PBEsol+D3(BJ) run on orthorhombic HgZn3STe3 [Amm2, No. 38], neutral Zn-on-Hg antisite defect, 32-atom supercell, referenced to the pure elements (remark: doubtful: it includes the strain energy of another functional's geometry) finished: defect formation energy = -0.41 eV
r²SCAN run on tetragonal Y2PtGa8 [P4/mmm, No. 123], neutral Pt vacancy, 44-atom supercell, referenced to the pure elements finished: defect formation energy = 2.75 eV
MS-PBEl run on hexagonal Hf4AlC2Se [P-6m2, No. 187], neutral Se-on-C antisite defect, 32-atom supercell, referenced to the pure elements (remark: doubtful: it includes the strain energy of another functional's geometry) finished: defect formation energy = 2.22 eV
r²SCAN run on Ti6PdAu [Pm-3], neutral Pd vacancy, 32-atom cell, from the pure elements finished: defect formation energy = 4.22 eV